First-principles data

## tantalum substituting for aluminum at the 180-degree domain wall on (112̄0) in wurtzite AlN, IDB in the armchair configuration, defect charge q = +2, DW area of 107 Å² per defect
r²SCAN+rVV10 results
distance from Ta to its nearest bonded neighbour at the lowest-energy domain-wall site: 1.92 Å
QB(Ta), lowest-energy site at the wall: 2.54 e
shortest Ta bond length in the preferred domain: 1.93 Å
Bader charge on Ta in the energetically favored domain: 2.54 e